Calculated properties

Formula; Symmetry; Functional; Calculated smallest direct gap [eV]
Na2Cd3Te4; P-43m; DFT (PBEsol); 0.902
TiZrSr2O6; #123; HSE06 hybrid DFT; 3.625